First-principles data

rhombohedral Al2 C1 S1 (112̄0) surface in R3m, 6.9 Å thick by HSE06@PBE -> E_vac − E_CBM 3.4 eV
orthorhombic Ca1 O2 Pb1 (100) surface in Pmma, 9.8 Å thick by RPBE+D3 -> E_vac − E_CBM 1.9 eV
silicon-XII (101̄1) surface, 15.1 Å film with H-terminated surfaces by LDA -> E_vac − E_CBM 4.0 eV
alpha-lead(II) oxide, ultrathin sheet, 1-layer slab by LDA -> E_vac − E_CBM 2.3 eV